DFT results

Within HSE, monoclinic Hf2Ag2ZnF14 (C2/m) (at 2.5 GPa) is found to have a calculated smallest direct gap of 1.435 eV.
trigonal Pb5SnSe6 (P-3m1) was studied in N12-SX, where its calculated smallest direct gap equals 0.685 eV.
Within HSE, Y2Se3 (Ia-3) is found to have a calculated smallest direct gap of 2.723 eV.
monoclinic SiGe5O12 (Cm) (at 4.5 GPa) was studied in evGW0@r2SCAN, where its calculated smallest direct gap equals 7.188 eV.
cubic NaBaTiBiO6 (F-43m) was studied in SCAN+rVV10, where its calculated smallest direct gap equals 1.166 eV.
Within r²SCAN, CaIn2GeO6 (R-3) is found to have a calculated smallest direct gap of 2.948 eV.
rhombohedral MgCdSeTe (R3m) (-1% biaxial strain in the (10-10) plane) was studied in GW (G0W0 from r2SCAN), where its calculated smallest direct gap equals 2.166 eV.
monoclinic FeNb2S6 (Cm) (-1.6% uniaxial strain along [010]) was studied in MS0, where its calculated smallest direct gap equals 1.300 eV.
tetragonal CsAuSe2 (P4/mbm) was studied in HSE12, where its calculated smallest direct gap equals 2.459 eV.
Within GW (G0W0 from r2SCAN), B2SbAs (Cm) is found to have a calculated smallest direct gap of 1.284 eV.
Within GW (G0W0 from PBEsol), orthorhombic SrTaNO2 (Ima2) (-4.5% biaxial strain in the (001) plane, other dimensions held) is found to have a calculated smallest direct gap of 2.004 eV. In experiments on unstrained SrTaNO2 (I4/mcm), the optical gap is 2.1 eV (powder, diffuse reflectance onset).
Within SCAN, tetragonal CdHgTiSe4 (I-4) is found to have a calculated smallest direct gap of 1.581 eV.
Within HSE, triclinic Sr8Sn3GeP8 (P1) (on the lattice of Ba8Sn3GeP8) is found to have a calculated smallest direct gap of 1.155 eV.
Within r²SCAN, zinc metagermanate ilmenite is found to have a calculated smallest direct gap of 3.280 eV.
Within PBE0, chalcopyrite AgInSe2 (I-42d) (+1% biaxial strain in the (110) plane) is found to have a calculated smallest direct gap of 1.564 eV. Experimentally, unstrained AgInSe2 (I-42d) has a band gap of 1.18 eV.
Mo2SSeTe2 (P3m1) was studied in r2SCAN0, where its calculated smallest direct gap equals 2.122 eV.